We ran optB88-vdW on a sheet of GeBiSbTe4 and found that its ionization potential is 5.25 eV.
When the (0001) surface of Pt2Bi3Sb (R-3) (4.0 Å film) is calculated with PET-MAD-S 1.6 (machine-learned potential), the E_surf is 0.44 J/m².
When Sc2AlB5N8 (Cm) is calculated with r2SCAN, the direction-averaged hole mass m_h (harmonic mean) is 1.421 m0.
We ran r2SCAN on the (100) surface of PtNiAl2 (Pmn21) (6.2 Å film) and found that its work function φ is 4.78 eV.
When the (11-20) surface of ZnSnN2 (P-6m2) (3.6 Å film) is calculated with LDA, the density of states within about 0.2 eV of the Fermi energy is 0.205 states/eV per atom.
We ran LDA on the (010) surface of HfTiN2 (C2/m) (4.6 Å film) and found that its mean nearest-neighbour (NN) spacing is 2.087 Å, its slab thickness between the outermost nuclei is 2.996 Å and its shortest interatomic distance is 2.037 Å.
We ran rSCAN on the (001) surface of W3Ge2Si4 (C2/m) (18.0 Å film) (remark: doubtful: it includes the strain energy of another functional's geometry) and found that its E_surf is 2.76 J/m².
When a neutral palladium antisite on the gallium site in LaPd2Ga3 (P6/mmm) (36-atom cell, from the pure elements) is calculated with r2SCAN (remark: doubtful: it includes the strain energy of another functional's geometry), the E_f is -0.05 eV.